Simulation summary

1. cubic Zn4SeS3 (P-43m), palladium interstitial (Pd_i), ordered phase of the alloy: DD-RSH-CAM distance from the Pd atom to its nearest neighbour, S (charge +2) 2.63 Å, distance from the Pd atom to its nearest neighbour, Zn (charge +1) 2.60 Å, distance from the Pd atom to its nearest neighbour, S (charge 0) 2.45 Å